CH₃C(CH₂)CH₃(ads) → CH₃C(CH₂)CH₂(ads) + H(ads) on the Ru(10-11) surface was studied in rev-vdW-DF2, where its length of the breaking C-H bond in the transition state equals 1.45 angstrom, its imaginary frequency of the transition state (magnitude, rigid slab) equals 588 cm-1, its net charge on the adsorbate at the saddle point (Bader partitioning) equals -0.30 e and its zero-point energy contribution to the forward activation barrier equals -0.11 eV.